DFT results

According to r²SCAN ΔSCF on r²SCAN+rVV10 geometries, a C atom (in C5HF6O2; bonded to H and 2 C) of reacted hexafluoroacetylacetone (enol) (split into C5HF6O2 (on Hf) and H (on O)) on monoclinic HfO2(001) after amination, with bridge-bonded NH2 at 3.8 nm⁻² and bridge-bonded OH at 3.8 nm⁻² (coverage 0.95 × 10¹⁴ cm⁻²) (remark: not checked against measurements; the surface is metastable, as it has a lower form; other products may be lower) has a core-level C 1s binding-energy shift (relative to C bonded to H and 2 C in gaseous Hhfac) of -2.54 eV, an initial-state part of the C 1s shift (relative to C bonded to H and 2 C in gaseous Hhfac) of -1.33 eV and a final-state (screening) part of the C 1s shift (relative to C bonded to H and 2 C in gaseous Hhfac) of -1.21 eV.